1. low-density non-crystalline InGaZnO4 (mass density 4.75 g/cm³), In atom (neighbours O at 2.08, 2.11, 2.27 and 2.39 Å; nearest metal Ga at 3.07 Å; 2.01 Å from the defect) with the most spin in its sphere at an O vacancy (charge +1; the missing O was bonded to 3 In and 1 Ga; nearest metals In at 2.0 Å, In at 2.3 Å, In at 2.5 Å, Ga at 2.7 Å and Zn at 3.5 Å): HSE06 on r2SCAN geometries (remark: not checked against measurements; a learned potential made the glass; this method's Ga and In couplings were 30 to 70% too small in two measured radicals; the isotropic part lacks core polarization; this form is never the stable one in HSE06) ¹¹⁵In isotropic hyperfine coupling constant 3934 MHz, ¹¹⁵In A-tensor principal value (smallest by absolute value) 3855 MHz, middle eigenvalue of the In-115 hyperfine matrix (ordered by magnitude) 3856 MHz, largest-magnitude principal value of the ¹¹⁵In hyperfine tensor 4090 MHz